formula, symmetry, system, method, result, observed
Ga2IrBa6, P-62m, -, r²SCAN, bulk modulus K 21 GPa, -
magnesium monoxide, -, -, HSE, calculated minimum direct energy gap 6.61 eV, band gap 7.83 eV
Hf16Y11N28, R-3m, -, r²SCAN, ρ 9.93 g cm⁻³; cohesive energy 7.06 eV per atom; Fermi-level density of states 0.208 per eV per atom, -
Cu2BeGeSe4, I-42m, -, r2SCAN+rVV10, calculated energy gap 0.00 eV, -
copper(I) orthovanadate, I-42m, -, r²SCAN, ρ 5.53 g cm⁻³; formation energy with respect to competing phases 53 meV atom⁻¹; cohesive energy 4.81 eV per atom, -
Ni2Zr3Sc3, Cm, -, r²SCAN, ρ 5.41 g cm⁻³; cohesive energy 5.03 eV per atom; Fermi-level density of states 1.081 per eV per atom, -
CuGa2Se4O12, P21/c, -, r2SCAN+U+rVV10, ρ 4.61 g cm⁻³; formation energy with respect to competing phases -15 meV atom⁻¹, -
Pd3SrO4, Pm-3n, -, r2SCAN+rVV10, G-modulus 72 GPa; modulus of elasticity 191 GPa, -
GdSI, Pmmn, -, "r2SCAN+rVV10, at 300 K with vibrations", "mean atomic volume at T = 300 K (r²SCAN, lattice vibrations included) 35.62 A^3/atom", -
3R-MoS2, R3m, (0001) surface, r2SCAN+rVV10, surface energy per unit area 0.19 J m-2, -
PdCu8Ba7Si16O48, Cm, -, HSE, ρ 4.17 g cm⁻³; formation energy with respect to competing phases 27 meV atom⁻¹, -
LiB32P32, P-43m, -, r2SCAN+rVV10, ΔE_f -0.46 eV per atom, -
Re3Mo3InTe6Se2(2-1-13) surface, R3, -, r2SCAN+rVV10, surface energy per unit area 0.52 J m-2, -
Ti4LiK2Si8O24, P-1, -, r²SCAN, bulk modulus K 76 GPa, -
Sc4CsGeN3, Cmcm, -, r²SCAN, G-modulus 37 GPa; modulus of elasticity 86 GPa, -
Mo7OsMg24N32, Cm, -, r2SCANh, cell volume per atom 12.7 A^3/atom, -